Crystal; Space group; Case; Theory; Remark; Magnetic moment per atom [Bohr magnetons per atom]
BaCoC2O6; R-3m, #166; -; r²SCAN-L; -; 0.30
TaNb2MoCo8; P3m1, #156; -; HISS; doubtful: the cell isn't fully relaxed; 1.65
Fe2Pd12ZnHg; I4/mmm, #139; spins ferromagnetic; GGA-PBEsol; -; 0.52
Mn5Co6Si; Immm, #71; +4.5% biaxial strain in the (001) plane, other dimensions held; GGA-PBEsol; -; 1.75
Rh3Ni2; R-3m, #166; -; r²SCAN; -; 0.50
FeIn2; Fddd, #70; on the lattice of OsIn2; r²SCAN; -; 0.76
TiN; P-6m2, #187; -; HSE06; -; 0.47
MnCu4Hg5; P4/mmm, #123; -1.2% biaxial strain in the (001) plane; GGA-PBEsol; -; 0.37
Ta3Nb2CrC6; P3m1, #156; -3% uniaxial strain along [1-100]; LDA; -; 0.12
CeYCu4In2; P4/mmm, #123; -; GGA-PBEsol; doubtful; 0.04
2H-VS2; -; -; rev-vdW-DF2; -; 0.25
Fe3Co2; P-3m1, #164; -; LDA; -; 2.20
SrFeBi2O6; R3; +3% uniaxial strain along [0001], other dimensions held; MS1; -; 0.40
Rb2CuNiF6; Fm-3m, #225; -; GGA-PBEsol; -; 0.10
FePt4Zn; P4/mmm, #123; -4.5% biaxial strain in the (001) plane; SCAN+rVV10; -; 0.60
Mn4CoAl5; P4/mmm, #123; -0.5% biaxial strain in the (001) plane; WC; -; 0.94